{"formula": "amorphous In-Ga oxide (In:Ga = 2:1)", "case": "O atom (bonded to 4 In; 2.90 Å from the defect) at an O vacancy (charge +2; the missing O was bonded to 3 In; nearest metals In at 1.8 Å, In at 2.1 Å, In at 2.5 Å, In at 3.3 Å and Ga at 3.3 Å)", "xc": "r²SCAN", "remark": "not checked against measurements; a learned potential made the glass; includes a lasting rearrangement of the glass; without the cell's charged background, about 0.2 eV higher per unit of positive charge; with the core hole its sign may differ", "initial-state ΔBE(O 1s) vs. the O mean in the defect-free film [eV]": 0.14, "defect-induced initial-state shift in the O 1s binding energy of the same atom [eV]": 0.03}